DFT results

IrCo (I41/amd), (001) surface, 9.3 Å film
functional: DFT (PBEsol)
remark: doubtful
electronic density of states near the Fermi level (within about 0.2 eV): 1.418 states/eV per atom
spin polarization near the Fermi level: -10.75 %
highest spin moment of any atom: 1.390 μ_B

Pb8Te(001) surface (No. 139), 7.5-Å-thick slab
functional: r²SCAN+SOC
remark: doubtful
electronic density of states near the Fermi level (within about 0.2 eV): 0.599 states/eV per atom